Calculated properties

Calculations on UMoO5 (Pcca, orthorhombic) with r2SCAN+U yield a main component Vzz of the EFG tensor at Mo of 19.9 ×10²¹ V/m², a quadrupole asymmetry parameter for molybdenum of 0.29, an absolute value of eQV_zz/h at the molybdenum nucleus of 10.6 MHz and a position of the highest-frequency peak in the molybdenum NQR spectrum of 3.12 MHz.
Calculations on Ca2TiPt4Si3 (P-4m2) with r²SCAN yield a bare conduction-electron plasma energy Ep of 3.00 eV, a minimum Drude plasma frequency over polarization directions of 2.41 eV, a lowest-energy plasmon of 16.67 eV, a solar absorptance at zero transmittance of 47 %, a visible light transmission (VLT) through a 10 nm film of 29 % and a width of the energy range where the principal components of Re ε differ in sign of 0.00 eV.
Calculations on BaCaTiF7 (P2_1/c, monoclinic) with r2SCAN+U yield a width of the fully spin-polarized energy window below the VBM of 3.83 eV and a width of the fully spin-polarized energy window above the CBM of 0.64 eV.
Calculations on LaPdAl2 (Cmcm, orthorhombic) with r²SCAN yield a B0 of 81 GPa.